Calculated properties

- first intermediate in the aqueous cleavage of the Si-Ge bond of SiH2(GeH3)-GeH3 (a cluster model of SiGe) by OH⁻ with N(CH3)4⁺, 3 further explicit waters, etchant at 1 mol/L, its parts already together, associative path; at this point: adduct: ωB97M-V/SMD//B3LYP-D4 Si–Ge(leaving group) Wiberg bond index 0.51, partial charge on the central Si from IAO population analysis 0.69 e, intrinsic atomic orbital (IAO) charge of the departing germanium -0.17 e, Si–O Wiberg index for the newly created bond 0.49
- wz-AlN:Sr,Sn with 12.5% Sr and 12.5% Sn as percentages of all cation sites, σ = 0, monodomain, single SQS configuration, Al36Sr6Sn6N48: DFT-HSE06 (remark: not checked against measurements) e33 1.10 C/m2, e31 -0.51 C/m2, e15 -0.36 C/m2, e31,eff of a substrate-clamped thin film -0.89 C/m2
- gaseous ScCl2(SMe)⁻, doublet, anion of: dichloro(methanethiolato)scandium: ωB97X-D3(BJ) shortest central atom–ligand distance d(Sc–Cl) 2.397 Å, maximum Sc–Cl distance (central atom to ligand) 2.409 Å, interatomic distance d(Sc-S) 2.475 Å, θ(Cl–Sc–Cl) 122 degrees, θ_Cl-Sc-S 119 degrees
- MgO [Fm-3m], interstitial Ag, with the pure elements as reservoirs: DFT-HSE06 (remark: a lower state may be missing; not checked against measurements) midgap formation energy 9.91 eV, lowest-formation-energy charge state at midgap 1 e, formation energy at the VBM for charge state +3 5.58 eV, formation energy at the VBM for charge state +2 5.79 eV, formation energy at the VBM for charge state +1 6.64 eV, formation energy at the VBM for charge state 0 12.29 eV
- MgNi6Ge6 [P6/mmm], r2SCAN structure: r²SCAN+SOC a-axis ρ₀λ figure of merit in the constant-mean-free-path approximation 20.2 ×10⁻¹⁶ Ω m², ρ₀λ product along c (constant mean free path approximation) 7.85 ×10⁻¹⁶ Ω m², resistivity times electron mean free path (same λ for all states, from the directional mean of the conductivity) 13.2 ×10⁻¹⁶ Ω m²
- amorphous SiO2 with 4.1 OH groups per square nanometer, reaction O-H* + (O)2WCl3* → (O)3WCl2* + HCl (later ligand exchange; following O-H* + WCl5 → O-WCl4* + HCl and then O-H* + O-WCl4* → (O)2WCl3* + HCl; the grafted W is bonded to two O of the surface), A = 1.45 nm² per surface cell: HSE06-D3(BJ)//r²SCAN+rVV10 (remark: r2SCAN+rVV10 missed its lab check on barriers; may be largely strain; one patch of a glass that a learned potential made) barrier height 1.32 eV, barrier for the back reaction of the adsorbed products 0.49 eV
- Ge4Se3S [P-1], As_i center, alloy with an ordered atomic arrangement: DD-RSH-CAM (remark: a lower state may be missing; a charge may not be stable; this method missed its lab check) trap level Et − Ev (3+/+) 0.21 eV, trap depth Ec − Et (3+/+) 1.20 eV
- bromine–tantalum neutral-atom pair in isolation, most stable electronic state found, E = 0 for the dissociated atoms: scalar-relativistic CCSD(T) (remark: not checked against measurements) pair potential V(r) at r = 0.6 Å 1581.1 eV, pair potential V(r) at r = 0.7 Å 878.2 eV, pair potential V(r) at r = 0.8 Å 521.4 eV, pair potential V(r) at r = 0.9 Å 322.9 eV, pair potential V(r) at r = 1 Å 204.5 eV
- BH2 adsorbed on F-precovered Mo(110) with 7.1 F atoms per nm², in-plane cell area 1.12 nm²: RPBE//rev-vdW-DF2 (remark: the same calculation in rev-vdW-DF2 missed its lab check on clean surfaces; the layer rearranges into a higher form than its reference, and a lower one may exist) formation energy relative to BH3(g) and H2(g) -1.23 eV, change in E_ads with respect to the pristine surface (positive = less strongly bound) 0.83 eV
- TiSi2 [Fddd], Fe_Si center: RPBE on r²SCAN geometries (remark: not checked against measurements) heat of solution of iron (references: bulk Fe and bulk Si) 1.36 eV
- Si(CH3)(OC(CH3)(CHC(CH3)(O))) adsorbed on Ni(111): RPBE//rev-vdW-DF2 (remark: the same calculation in rev-vdW-DF2 missed its lab check) E_f (vs. CH4(g), SiH4(g), H2O(g), H2(g)) 6.10 eV
- cubic diamond (C), Ag_C center: DFT-HSE06 emission FWHM at 300 K for hole capture in charge state -1 0.29 eV
- substitutional Cl on the O site in amorphous In-Ga-O (In:Ga = 1:2): HSE06 (relaxed in HSE06) (remark: a learned potential made the glass; not checked against measurements; some of its traps are shallow in r2SCAN, and may ionise in a larger cell) standard deviation of the (+1/-1) charge transition level over sites 0.22 eV
- beryllium interstitial in hydrogenated SiCN glass, 39 at.% hydrogen, charge state 0, averaged over cells: r²SCAN+rVV10 on r²SCAN geometries (remark: not checked against measurements; the glass is a bond-switching model; a lower path may be missing) barrier to diffuse 10 Å from its lowest-energy site 3.69 eV
- single-layer MoS2 with 11.5 adsorbed O atoms per nm², reaction 1/2 O2(g) → O(surface), surface area of 1.40 nm² per cell: HSE06//r²SCAN+rVV10 (remark: not checked against measurements; a rebuilt layer, which a real surface needn't reach) ΔEr averaged over coverage from 0 to this value -0.98 eV, mean energy change of the reaction on going from 8.6 nm⁻² to this coverage -1.02 eV
- c-Si, Ag_i center, charge +1, defect conc. 1E20 cm-3, w/o free-carrier scattering: HSE06 (partly with r²SCAN force constants) + T-matrix and Boltzmann transport (remark: the same calculation in r2SCAN missed its lab check on dopants that give free carriers) average defect scattering rate of 1 THz phonons from the force-constant difference alone 0.032 ns⁻¹, average defect scattering rate of 1.5 THz phonons from the force-constant difference alone 0.17 ns⁻¹, average defect scattering rate of 2 THz phonons from the force-constant difference alone 0.63 ns⁻¹, average defect scattering rate of 3 THz phonons from the force-constant difference alone 7.3 ns⁻¹, average defect scattering rate of 4 THz phonons from the force-constant difference alone 44 ns⁻¹, average defect scattering rate of 6 THz phonons from the force-constant difference alone 47 ns⁻¹
- potassium–tantalum neutral-atom pair in isolation, energetically lowest electronic state obtained: scalar-relativistic r²SCAN HOMO level at 1.3 Å separation -3.95 eV, HOMO level at 1.4 Å separation -3.80 eV, HOMO level at 1.5 Å separation -3.44 eV, HOMO level at 1.6 Å separation -3.21 eV, HOMO level at 1.8 Å separation -3.00 eV, HOMO level at 2 Å separation -2.98 eV
- filled skutterudite LaRu4P12, r2SCAN-relaxed structure: r²SCAN + Boltzmann transport with a constant relaxation time (remark: this method missed its lab check on Hall coefficients for a constant mean free path) ordinary Hall coefficient R0 in the weak-field limit at 295 K (negative for electron-like carriers) 4.03 ×10⁻¹⁰ m³/C
- B4 ZnO, V_Zn-Ga_Zn pair, charge -1, atom: O with 1 Ga at 1.81 Å and 2 Zn at 1.92 to 1.93 Å, 1.8 Å from the defect: HSE06 ΔSCF on r²SCAN geometries (remark: such values missed their lab check) EB(O 1s) − EB(O 1s, perfect crystal) -0.58 eV
- the first transition state in the aqueous oxidation of the Si-Si bond of Si(OH)F-Si on an edge of a ten-atom cage cut from silicon and capped with H, as on a (100) face (a cluster model of silicon) by peracetic acid, 3 further explicit waters, etchant at 1 mol/L, multistep oxidation; at this point: Si-O forms and H transfer: B3LYP-D4/C-PCM distance between the central Si and the leaving Si 2.360 Å, imaginary frequency (absolute value) 257 cm^-1, incipient Si–O bond length 2.213 Å, bond angle between the attacking and departing groups 82 degrees
- heterostructure of monolayer WS2 on polar monolayer CuInP2S6, 2×2 cell on a 1×1 polar layer, mismatch taken up by the polar layer, as its dipole flips from pointing away from WS2 to pointing at it: HSE06-D3(BJ) on r²SCAN+rVV10 geometries (remark: not checked against measurements; probably too large, from the D3 term) energy difference per unit area (final minus initial) -3.95 meV Å⁻²
- freestanding (100)-oriented nonpolar Pbcn ZrO2 thin film with a thickness of 6 cation layers, planes indexed in a 5.0 × 5.6 × 5.2 Å lattice, strained by +1.5% along both in-plane axes, bare surfaces: LDA on r²SCAN+rVV10 geometries (remark: not checked against measurements; the Pbcn crystal isn't quite a minimum) specific surface energy (mean of both faces, relative to the equally strained crystal) 1.94 J/m², energy relative to the unstrained bulk monoclinic (P21/c) phase 816.2 meV per cation, absolute electrostatic potential energy difference between the vacuum regions on either side of the slab 0.00 eV
- process HCl + GeH2(OH)(SiH3) → H2O + GeH2Cl(SiH3) in the aqueous phase, solutes in molecular (undissociated) form, 1 M in pure water, implicit solvation only: LC-ωPBE-D3(BJ)/SMD//B3LYP-D4 (remark: checked against only a few measurements) reaction free energy at 25 °C -52.1 kJ/mol
- Si2N2O [Cmc21], Al on Si's site next to a vacancy of N, charge -1, spin 1/2, about C1 symmetry, nucleus: O with 2 Si at 1.62 to 1.65 Å, 1.65 Å from the atom with the most spin: DD-PBE0 on HSE06 geometries ¹⁷O A_iso -26.8 MHz, A_dip(¹⁷O) (A∥ = A_iso + 2A_dip) -5.96 MHz, eQV_zz/h at the ¹⁷O nucleus -5.17 MHz, spin density integrated over the atom's Voronoi cell 0.035 electrons